Calculated properties

Task: estimate the hybrid DFT (HSE06) result for a vacancy of Al in θ-Al2O3 (space group C2/m) (on the Al site with 4 O neighbours at a mean 1.77 Å, net spin 2 μB at charge -1 and 1 μB at charge -2, in a metastable form at charge -2) (remark: such values missed their lab check).
Answer: relaxation energy in charge state -1, from the equilibrium geometry of charge state -2 1.38 eV, S (q = -1, from the q = -2 geometry) 20, energy of the effective phonon mode at charge -1, 1D configuration coordinate for the -1/-2 transition 60 meV, relaxation energy in charge state -2, from the equilibrium geometry of charge state -1 1.28 eV, S (q = -2, from the q = -1 geometry) 18 and energy of the effective phonon mode at charge -2, 1D configuration coordinate for the -1/-2 transition 65 meV

Task: estimate the LAK on r2SCAN geometries result for an In atom (bonded to 6 O at 2.08 to 2.37 Å) in non-crystalline In-Zn oxide of metal composition In:Zn = 2:1 (defect-free, quenched sample 7) (remark: such values missed their lab check, which had only other elements; a learned potential made the glass).
Answer: C_Q(¹¹⁵In) -256 MHz

Task: estimate the ωB97M-V//ωB97X-D3(BJ) result for the gas-phase dissociation MoO2Cl2(thf)⁺ (in loosely held pieces) → MoOCl2(thf)⁺ + O (thf: tetrahydrofuran) (remark: not checked against measurements).
Answer: 0 K dissociation energy 3.18 eV

Task: estimate the rev-vdW-DF2 result for the surface reaction ZnCl2_ads → ZnCl_ads + Cl_ads on Ru(0001) with 15.7 × 10¹⁴ cm⁻² of preadsorbed Zn (1.02 nm² cell).
Answer: Zn-Cl separation at the saddle point for the dissociating bond 2.56 angstrom, imaginary frequency of the transition state (magnitude, rigid slab) 30 cm-1, q_ads(TS), net Bader charge -0.56 e and ΔZPE‡ (forward) -0.01 eV

Q: What does HSE06 on r2SCAN geometries give for an H atom (neighbours Zn at 1.68 Å (which has 4 O), In at 1.89 Å (4 O); nearest O at 2.62 and 2.65 Å) at an O vacancy holding two H (charge 0; as two H on metals; the missing O was bonded to 2 In and 2 Zn; nearest metals In at 2.0 Å, Zn at 2.1 Å, Zn at 2.2 Å, In at 2.9 Å and Ga at 3.1 Å) in amorphous In-Ga-Zn-O (In:Ga:Zn = 1:1:4) (remark: such values missed their lab check, which had only other elements; a learned potential made the glass)?
A: The ²H QCC (C_Q) is 0.064 MHz and the asymmetry η_Q of the quadrupole coupling tensor is 0.39.

Q: What does PBEsol on HSE06 geometries give for Al-site Li in aluminum nitride (AlN) (charge +1, spin 3/2, about C3v symmetry, nucleus: Li with 4 N at 2.01 to 2.10 Å, part of the defect, 2.09 Å from the atom with the most spin)?
A: The ⁷Li Fermi contact coupling A_iso is -5.56 MHz, the ⁷Li dipolar hyperfine coupling T (A∥ = a_iso + 2T) is -0.61 MHz, the C_Q(⁷Li) is 0.06 MHz and the spin density integrated over the atom's Voronoi cell is 0.104 electrons.

Task: estimate the hybrid DFT (HSE06) result for the vacancy–vacancy complex (V_Hf–V_O) in monoclinic HfO2 (on the O site with 3 Hf neighbours at a mean 2.08 Å, net spin 0 μB at charge -2 and 1 μB at charge -3, in a metastable form at charge -2).
Answer: (2-/3-) defect level above the top of the valence band 4.99 eV and (2-/3-) defect level below the bottom of the conduction band 0.73 eV

Task: estimate the DFT (r2SCAN) result for intermetallic Al3Sc (space group Pm-3m, No. 221) (L12 structure, under a constant hydrostatic tension of 2 GPa, in tension along [100], other stresses relaxed, stress and strain counted from the hydrostatic state) (remark: past the first instability in r2SCAN).
Answer: ΔV/V_0 at 27.5% tensile strain 20.2 %, ΔV/V_0 at 30% tensile strain 22.2 %, ΔV/V_0 at 32.5% tensile strain 24.1 % and ΔV/V_0 at 35% tensile strain 25.8 %

Task: estimate the r2SCAN with semicore states result for a Ga atom (bonded to 4 O at 1.83 to 1.85 Å) (the higher in coupling of 2 such) in non-crystalline Ga-Zn oxide of metal composition Ga:Zn = 5:1 (defect-free, quenched sample 6) (remark: such values missed their lab check; a learned potential made the glass; the sign means little, as η is near 1).
Answer: ⁷¹Ga quadrupole coupling C_Q (eQV_zz/h) -16.2 MHz

Task: estimate the r2SCAN+rVV10 result for AlN in the NaCl (B1) structure containing 4.17% beryllium and 4.17% germanium on the metal sites (stress-free, one quasi-random Al44Be2Ge2N48 cell) (remark: not checked against measurements).
Answer: lattice parameter a 4.035 angstrom

Task: estimate the r2SCAN molecular dynamics result for a recoiling N atom in GaN (space group P63mc) (wurtzite structure, bonded to 4 Ga, 192-atom cell at 0 K, kicked along [-0.79 -0.21 1 -0.34], 40° from pointing at a bonded neighbour, on a line that passes 1.2 Å from the Ga atom 1.5 Å ahead) (remark: not checked against measurements; a lower window of damage may have been missed; from the kinematics of one head-on collision with a free atom).
Answer: minimum incident H ion energy to transfer the threshold displacement energy (any surviving defect) 164 eV, minimum incident He ion energy to transfer the threshold displacement energy (any surviving defect) 59.3 eV, minimum incident B ion energy to transfer the threshold displacement energy (any surviving defect) 41.7 eV, minimum incident F ion energy to transfer the threshold displacement energy (any surviving defect) 42.0 eV, minimum incident Ar ion energy to transfer the threshold displacement energy (any surviving defect) 53.3 eV and minimum incident As ion energy to transfer the threshold displacement energy (any surviving defect) 77.2 eV

Task: estimate the TASK on r2SCAN+rVV10 geometries result for an orthorhombic (Pca2_1) Hf0.5Zr0.5O2(001) ferroelectric capacitor with W(110) electrodes at zero bias (8 cation planes thick, ordered alloy, bcc W strained to fit the film, abrupt single-domain model, polarization counted from cubic fluorite, with Hf in place of all the outermost cations at its top interface, polarized toward the top interface) (remark: not checked against measurements).
Answer: ΔΦ_Bn (top interface, vs. stoichiometric interface) -0.05 eV

Task: estimate the rev-vdW-DF2//r2SCAN+rVV10 result for the etch step (*O)3Si(OH) + HF(g) + HF(g) → (*O)2SiF(OH) + *OH + HF(g) (HF breaking the Si-O back bond, with a second HF as the proton's relay) on α-quartz SiO2(10-10) with 7.6 vicinal silanols per nm² (1.31 nm² cell) (remark: not checked against measurements; a better way to the gas may need less).
Answer: desorption energy of the gas-phase product 0.77 eV

Task: estimate the r2SCAN+rVV10 result for polar orthorhombic (Pca21) Hf0.5Zr0.5O2 with Mg on 3.12% of the cation sites and compensating vacancies on 1.56% of the O sites ((001) film at +1% biaxial strain, one quasi-random Zr16Hf15MgO63 cell, uniform polarization reversal through the tetragonal structure) (remark: not checked against measurements).
Answer: switching barrier E_b 49.2 meV per formula unit, energy of the switched state referenced to the as-built state, dopants staying on the same sites 9.9 meV per formula unit and switched charge density along c divided by two (P_s) 46.4 μC/cm2

Task: estimate the RPBE result for diffusion of the pair of substitutional S and a vacancy on Ni sites along the Σ5 (210)[001] symmetric tilt grain boundary in CsCl-type NiAl (remark: not checked against measurements; a path might leave an antisite behind; may depend on the cell's width; a lower path may exist).
Answer: barrier height for diffusive migration along [001] 1.28 eV, lowest-direction migration energy relative to bulk -1.20 eV and migration barrier in the easiest direction minus the bulk's, plus the segregation energy -2.69 eV

Q: What does PW6B95-D3(BJ)//ωB97X-D3(BJ) give for the reactant adduct in the vapor-phase protolysis step Al(CH3)(NH2)Cl + NH3 → Al(NH2)2Cl + CH4 (singlet) (remark: not checked against measurements)?
A: The relative enthalpy ΔH at 298 K (isolated reactants taken as zero) is -101.1 kJ mol⁻¹.